formula; space group; case; theory; remark; result
Mn3 Te8 V1; -; nanosheet; PBEsol; doubtful: the moment doesn't fit the electron count, so bands are partly filled on this k-mesh; computed energy gap between occupied and unoccupied states 0.000 eV
Cu1 Nb10 Rh1; C2/m; -; GAM; -; DOS within ~0.4 eV of E_F 1.069 states/eV per atom
Al1 Pd2; Pnma; gold substitutional on palladium (site 2 of 2), 1 of 16 replaced; SCAN; -; DOS within ~0.4 eV of E_F 0.337 states/eV per atom
Ba2Ag3In6; P31m; neutral In-on-Ba antisite, 33-atom cell, from the pure elements; PBEsol; -; formation energy 2.31 eV
Ga1 Mn1 Pd14; P4/mmm; neutral palladium monovacancy (site 5 of 5), 32-atom host supercell, chemical potentials taken from the elemental phases; HSE06; doubtful: it includes the strain energy of another functional's geometry; formation energy 1.28 eV
Cs2 Er1 F6 Na1; I4/mmm; -; r²SCAN-L; not the ground state; largest on-site spin moment 2.837 Bohr magnetons
As3 Ca2 La4 N2; I4/mmm; neutral lanthanum antisite on the calcium site, 33-atom host supercell, chemical potentials taken from the elemental phases; r²SCAN; -; formation energy -0.42 eV
Mn1 Ti1 W2; P4/nmm; molybdenum substitutional on manganese, 25% Mo-doped; LDA; -; DOS within ~0.4 eV of E_F 0.666 states/eV per atom